First-principles data

When rutile TiO2 with 4 Zn for Ti and 8 Sb for Ti in 12 formula units (lowest arrangement found, stress-free, space group P42/mnm) is calculated with PBEsol (remark: not checked against measurements), the minimum Γ-point optical phonon wavenumber (36-atom cell, without LO/TO splitting) is 86 cm^-1 and the highest optic-mode wavenumber at the Brillouin-zone centre (cell of 36 atoms, LO–TO splitting omitted) is 755 cm^-1.
When perovskite SrHfO3 with 2 Nd for Sr and 1 Sr vacancy in 8 formula units (lowest arrangement found, stress-free, space group Pm) is calculated with PBEsol (remark: not checked against measurements), the minimum Γ-point optical phonon wavenumber (39-atom cell, without LO/TO splitting) is 61 cm^-1 and the highest optic-mode wavenumber at the Brillouin-zone centre (cell of 39 atoms, LO–TO splitting omitted) is 814 cm^-1.
We ran PBEsol on Ruddlesden-Popper-type Ba$_4$Hf$_3$O$_{10}$ ((001) thin film under -2% biaxial strain, SG Cmce) (remark: not checked against measurements) and found that its minimum Γ-point optical phonon wavenumber (34-atom cell, without LO/TO splitting) is 51 cm^-1 and its highest optic-mode wavenumber at the Brillouin-zone centre (cell of 34 atoms, LO–TO splitting omitted) is 852 cm^-1.
We ran PBEsol on a (101)-oriented TiO$_2$/SnO$_2$ superlattice in the rutile structure (3 cation layers alternating with 1, unstressed Pc phase) (remark: not checked against measurements; the rutile cell can't hold a distortion that may lower it) and found that its minimum Γ-point optical phonon wavenumber (48-atom cell, without LO/TO splitting) is 78 cm^-1 and its highest optic-mode wavenumber at the Brillouin-zone centre (cell of 48 atoms, LO–TO splitting omitted) is 782 cm^-1.
When the 8-formula-unit perovskite BaTiO$_3$ cell containing 1 La and 1 Na in place of Ba atoms (lowest-energy configuration found, relaxed to zero stress, space group Cm) is calculated with PBEsol (remark: not checked against measurements), the minimum Γ-point optical phonon wavenumber (40-atom cell, without LO/TO splitting) is 75 cm^-1 and the highest optic-mode wavenumber at the Brillouin-zone centre (cell of 40 atoms, LO–TO splitting omitted) is 788 cm^-1.
When Sr/Zr co-doped BaTiO$_3$ perovskite (1 Sr replacing Ba and 1 Zr replacing Ti per 8 f.u.) (one SQS realization, zero-stress geometry, s.g. R3m) is calculated with PBEsol (remark: not checked against measurements), the minimum Γ-point optical phonon wavenumber (40-atom cell, without LO/TO splitting) is 91 cm^-1 and the highest optic-mode wavenumber at the Brillouin-zone centre (cell of 40 atoms, LO–TO splitting omitted) is 796 cm^-1.
When the perovskite modification of NaTaO$_3$ ((111) film, +2% epitaxial strain, P21/c structure) is calculated with PBEsol (remark: not checked against measurements), the minimum Γ-point optical phonon wavenumber (20-atom cell, without LO/TO splitting) is 45 cm^-1 and the highest optic-mode wavenumber at the Brillouin-zone centre (cell of 20 atoms, LO–TO splitting omitted) is 922 cm^-1.
We ran PBEsol on a (110)-oriented BaTiO$_3$/BaZrO$_3$ perovskite superlattice (3 and 1 cation planes in turn, stress-free, space group Pmm2) (remark: not checked against measurements) and found that its minimum Γ-point optical phonon wavenumber (40-atom cell, without LO/TO splitting) is 81 cm^-1 and its highest optic-mode wavenumber at the Brillouin-zone centre (cell of 40 atoms, LO–TO splitting omitted) is 798 cm^-1.